Computed values

r2SCAN+rVV10//rev-vdW-DF2 run on *RuO2 → *RuO + *O on Ru(0001) predosed with carbon to 3.9 atoms nm⁻², 1.02 nm² cell (remark: this method puts whole depositions too far uphill; the layer rearranges into a higher form than its reference, and a lower one may exist; the search may have missed a lower arrangement of the layer) finished: reaction energy E_rxn, non-interacting separate adsorbates = -0.04 eV
r2SCAN+rVV10 run on amorphous Al2O3 with 7.2 OH/nm², reaction O-H* + MoO2Br2 → O-MoO2Br* + HBr at a full inhibitor layer of bis(dimethylamino)dimethylsilane (bound by SiMe2(NMe2)2 + H* → SiC4H12N* + C2H7N; 1.8 per nm²), 1.11 nm² cell (remark: not checked against measurements; one patch of a glass that a learned potential made; the slab has a lower form) finished: ΔE_rxn (separated reactants → separated products) = -0.16 eV